crystal	case	method	remark	result
protolytic elimination of C2H6 from Zn(C2H5)(NH2) + NH3 to form Zn(NH2)2 in the gas phase	-	transition-state theory with Eckart tunneling on r2SCAN-D4//ωB97X-D3(BJ)	the same calculation in ωB97M-V missed its lab check on rates	log10 rate constant (cm3 molecule-1 s-1, 100 °C, high-P limit) -25.8; log10 rate constant (cm3 molecule-1 s-1, 200 °C, high-P limit) -23.4; log10 rate constant (cm3 molecule-1 s-1, 300 °C, high-P limit) -21.7; log10 rate constant (cm3 molecule-1 s-1, 400 °C, high-P limit) -20.4
corundum (Al2O3)	C-Cl pair (C_Al–Cl_O), charge 0, C1 symmetry, local vibrational mode: the highest of 2	RPBE at r2SCAN's lattice	its lab check passed, but had no case like this	harmonic vibrational frequency 1046 cm⁻¹